Calculated properties

Calculations on Al3GaSb4 (space group P-43m) with DFT (PBE) yield a shear modulus (Hill average) of 29.00 GPa, a Young's modulus (Hill average) of 72.56 GPa, an energy of mixing from GaSb and AlSb in the F-43m structure of 2.577 meV/atom, a Poisson's ratio (Hill average) of 0.251, a Vickers hardness (empirical estimate) of 4.380 GPa and a longitudinal speed of sound in a polycrystal of 4.461 km/s.

With PET-OMAD-S (machine-learned potential), we obtain for In1 N4 Sc2 Y1 (space group I-4m2, no. 119) a shear modulus (Hill average) of 117.8 GPa, a Young's modulus (Hill average) of 290.0 GPa, an elastic constant C11 of 325.7 GPa, an elastic constant C12 of 101.0 GPa, an elastic constant C13 of 109.1 GPa and an elastic constant C33 of 330.4 GPa.